DFT results

| compound | symmetry | case | theory | remark | result | measured |
|---|---|---|---|---|---|---|
| AlAsInP | #25 | uniaxially strained by -0.75% along [001] | HSE | - | lattice constant a 4.091 Å; lattice constant b 4.104 Å; lattice constant c 11.50 Å; density 4.261 g/cm³; mean distance to the nearest neighbour 2.480 Å; shortest distance from As to its first shell of neighbours 2.462 Å | - |
| rubidium sodium iodide (Rb3Na2I5) | #71 | - | GGA-PBEsol | - | bulk modulus 13 GPa | - |
| intermetallic HfNiCuIn | #216 | - | GGA-PBEsol | without LO-TO splitting | highest zone-center phonon 183 cm-1 | - |
| intermetallic TaW5 | #65 | uniaxially strained by -1.2% along [001] | SevenNet-l3i5 (machine-learned potential) | - | energy relative to the unstrained cell 1.678 meV/atom; uniaxial stress, positive in tension -2.746 GPa | - |
| Ba2TiPtO6 | Fm-3m | - | mBJ | - | calculated band gap 1.32 eV | - |
| BaSrGe4As4 | P2/m | - | DFT-LDA | - | volume 23.4 Å³/atom | - |
| intermetallic AuLi2Zn | #216 | - | GGA-PBEsol | without LO-TO splitting | highest zone-center phonon 401 cm-1 | - |
| Al5AsP4 | #160 | - | PET-OMat-S (machine-learned potential) | - | formation energy -0.59 eV/atom | - |
| Cu3S3SeV | #160 | - | GGA-PBEsol | - | hole mass (harmonic mean over directions) 0.630 m_e; shear modulus (Hill average) 27.49 GPa; Young's modulus (Hill average) 69.14 GPa; elastic constant C11 81.15 GPa; elastic constant C12 27.05 GPa | - |
| Se3Sn4Te | #166 | -0.75% isotropic strain within the (0001) plane | HISS | - | energy relative to the unstrained cell 0.782 meV/atom; mean in-plane stress, positive in tension -0.526 GPa | - |
| intermetallic Sc3Mn2Zn | #123 | - | PBEsol+SOC | - | density of states within about 0.2 eV of the Fermi level 1.217 states/eV per atom; largest spin moment on one atom 2.017 μB; largest orbital moment on one atom, in size 0.019 μB | - |
| 4H-zinc(II) sulfide | - | uniaxially strained by -0.5% along [0001] | HSE | - | mean transverse strain 0.321 % | - |
| AlB2-type manganese diboride | #191 | +1.5% strain along the [1-100] axis, no transverse cell relaxation | DFT-LDA | - | density of states within about 0.4 eV of the Fermi level 0.304 states/eV per atom; largest spin moment on one atom 2.221 μB | unstrained MnB2 (P6/mmm): ordered moment 2.6 μB (for Mn, 77 K) |
| rubidium scandium telluride (RbScTe2) | #194 | -0.8% isotropic strain within the (0001) plane | MS2 | - | energy relative to the unstrained cell 1.040 meV/atom; mean in-plane stress, positive in tension -0.512 GPa | - |
| Mo6IrCu | Pm-3 | - | r²SCAN | - | density of states within about 0.2 eV of the Fermi level 1.050 states/eV per atom | - |
| MnRh2Al3 | P4/mmm | -0.75% biaxial strain in the (001) plane | SevenNet-0 (machine-learned potential) | - | volume 13.4 Å³/atom | - |
| intermetallic Pt2Ni2CuRu3 | #69 | +2% isotropic strain within the (001) plane | GGA-PBEsol | - | lowest optical phonon at the zone centre (negative if imaginary) 65.33 cm⁻¹ | - |
| scandium gallium nitride (Sc2GaN3) | #15 | - | HSE | - | mean distance from the Ga site to its 6 nearest neighbours 2.184 Å | - |
| silver uranium oxide (Ag2UO4) | #139 | - | r2SCAN-L | - | volume 15.5 Å³/atom | - |
| Pb4CdTe2Se3 | Cm | - | BEEF-vdW | - | hole mass (harmonic mean over directions) 0.390 m_e | - |
| intermetallic Y2Pd4AlGa3 | #38 | - | r²SCAN | - | density of states within about 0.2 eV of the Fermi level 0.623 states/eV per atom | - |
| thallium magnesium copper sulfide (TlMgCuS2) | #13 | at a pressure of 1.5 GPa | DD-RSH-CAM | - | calculated smallest direct gap 3.179 eV | - |
| Mo2Ag2Cu | I4mm | +0.8% uniaxial strain along [001] | GGA-PBEsol | - | volume 14.9 Å³/atom | - |
| MgScNO | Pmma | - | r²SCAN | without LO-TO splitting | highest zone-center phonon 585 cm-1 | - |
| AuGePSe | #160 | - | GGA-PBEsol | without LO-TO splitting | highest zone-center phonon 391 cm-1 | - |
| yttrium aluminum nitride (YAl2N3) | #36 | - | HSE06+BSE | - | refractive index at 589 nm with excitons 2.349 | - |
| V2Ga3 | C2/m | - | GGA-PBEsol | - | lowest optical phonon at the zone centre (negative if imaginary) 116.7 cm⁻¹ | - |
| yttrium titanium tantalum oxide (YTi2TaO8) | #119 | - | r²SCAN | - | calculated smallest direct gap 3.226 eV | - |
| TiNb2Co | Imm2 | on the lattice of TiMo2Co | optB88-vdW | doubtful: the cells may be in different spin or electronic states, so their differences needn't come from the stated change | density of states within about 0.2 eV of the Fermi level 1.167 states/eV per atom | - |
| SrMg2AsP | P-3m1 | 2 + 2 superlattice | GGA-PBEsol | - | static dielectric constant 14.7 | - |
| Ca4TeSeF4 | Cmmm | +1% biaxial strain in the (001) plane | PET-OMAD-S (machine-learned potential) | - | energy relative to the unstrained cell 1.034 meV/atom; mean in-plane stress, positive in tension 0.832 GPa | - |
| AlB2BaGaO7 | #146 | +2.4% strain along the [11-20] axis, no transverse cell relaxation | r²SCAN | - | energy relative to the unstrained cell 4.809 meV/atom; uniaxial stress, positive in tension 4.186 GPa | - |